{"formula": "V_O near the a-HfO2/a-Al2O3 interface", "case": "4.1 Å into the amorphous HfO2 from interface 1, at a site bonded to 3 Hf", "xc": "r²SCAN", "remark": "one site in one model; the same calculation in HSE06 missed its lab check", "effective Hubbard correlation energy U of the defect at charge 0 [eV]": 1.33, "effective Hubbard correlation energy U of the defect at charge -1 [eV]": 0.20}
{"formula": "reaction SiH3CH3* → CH3* + SiH3* on Si-terminated CoSi2(111) precovered with 5.4 CH3 per nm²", "case": "1.12 nm² cell", "xc": "harmonic transition-state theory on optB88-vdW//rev-vdW-DF2", "remark": "the same calculation in rev-vdW-DF2 missed its lab check on clean surfaces' barriers; the surface itself rearranges", "log10(k_f/s⁻¹) at 200 °C": -8.4, "log10(k_f/s⁻¹) at 300 °C": -5.0, "log10(k_f/s⁻¹) at 400 °C": -2.6, "common logarithm of the reaction probability per surface collision from the gas phase at 300 °C, layer blocking not included": -16.2}
{"formula": "gaseous GeCl3(StBu)", "case": "name: (tert-butanethiolato)trichlorogermane", "xc": "binary-encounter-Bethe (BEB) theory on G0W0 levels//ωB97X-D3(BJ)", "remark": "this method missed its lab check", "total electron ionization (EI) cross-section maximum [Å²]": 28.3}
{"formula": "m-ZrO2", "case": "Nb–vacancy complex (Nb_Zr–Va_O), charge -2, spin 1/2, on the O site with 4 Zr at a mean 2.21 Å, about C1 symmetry, nucleus: O with 2 Zr at 1.99 to 2.08 Å and 1 Nb at 2.32 Å, 2.32 Å from the atom with the most spin", "xc": "DD-PBE0 on HSE06 geometries", "¹⁷O hyperfine coupling (A_xx + A_yy + A_zz)/3 [MHz]": -9.68, "anisotropic ¹⁷O hyperfine coupling constant b (A∥ = a + 2b) [MHz]": -1.18, "¹⁷O quadrupole coupling constant [MHz]": -0.69, "site spin magnetisation (Voronoi-cell integration) [electrons]": 0.015}